| crystal | system | theory | remark | shift in adsorption energy vs. the clean surface (positive if weaker) [eV] |
|---|---|---|---|---|
| MoO₂F₂(ads) on Si-precovered Mo(110) with an Si areal density of 10.7 × 10^14 cm⁻² | 1.12 nm² cell | r2SCAN+rVV10//rev-vdW-DF2 | the same calculation in rev-vdW-DF2 missed its lab check on clean surfaces; the surface itself rearranges; an adsorbed state may be short-lived; it may split as it lands | 1.60 |
| H₂O adsorbed on the (0001) surface of Ru precovered with 3.1 Me-amd per nm² | 1.59 nm² cell, Me-amd: N,N'-dimethylacetamidinate | r2SCAN+rVV10//rev-vdW-DF2 | the same calculation in rev-vdW-DF2 missed its lab check on clean surfaces; the clean surface's cell may differ in width | 0.18 |